Computed values

According to HSE06+D3(BJ), AlGa5Te6 (Cm) (remark: doubtful) has an effective mass of electrons of 0.23 m₀.